Calculated properties

crystal, symmetry, system, theory, remark, result
manganese iron tin germanide Mn3Fe3SnGe, "P-6m2, hexagonal", under 10 GPa, DFT-PBEsol, -, net magnetization 1.25 μ_B/atom
intermetallic CaY, "Pm-3m, cubic", -, DFT-PBE, -, computed VBM–CBM gap 0.00 eV
Sr6SnGeO2, "Pmma, orthorhombic", "Pmma-ordered, unlike-pair fraction 33%", SevenNet-l3i5 (machine-learned potential), -, volume 27.1 Å³ per atom
aluminum nitride AlN, "P6_3/mmc, hexagonal", -, DFT-r2SCAN, doubtful: it includes the strain energy of another functional's geometry, total energy with respect to the NaCl-type structure 178.1 meV atom⁻¹
TaNbC2, P-6m2, +1.2% biaxial strain in the (11-20) plane, DFT-PBE, -, lattice parameter a 3.078 Å; unit-cell parameter c 5.821 Å; volumetric mass density 10.46 g/cm3; ⟨dNN⟩ 2.284 Å; shortest C nearest-neighbour distance 2.282 Å; longest C–neighbour distance in the first coordination sphere 2.303 Å
Ag5PS4Cl2, "Amm2, orthorhombic", -, HSE06@PBE, -, computed smallest direct gap 2.907 eV
Mg2GeO4, "P-3m1, trigonal", -0.5% (0001) biaxial strain, DFT-r2SCAN, -, CBM effective mass 0.39 m_e
ZnCuSi2, Pmn21, on the lattice of CoCuSi2, DFT-PBEsol, -, density of states N(E) averaged over approximately EF ± 0.2 eV 0.333 states/eV per atom
Rb4HCl3, "P4/mmm, tetragonal", -, DFT-PBEsol, -, CBM effective mass 0.50 m_e
B-type Sc2O3, -, "[001] axis strained by +4.5%, remaining dimensions unchanged", MACE-MPA-0 (machine-learned potential), -, total energy per atom referenced to zero strain 20.82 meV atom⁻¹; uniaxial tensile stress (negative in compression) 11.84 GPa
GePb7, "P-43m, cubic", -, DFT-PBEsol, -, density of states N(E) averaged over approximately EF ± 0.2 eV 0.258 states/eV per atom
tungsten molybdenum sulfide WMoS4, -, 2D form, DFT (LDA), -, EA 4.21 eV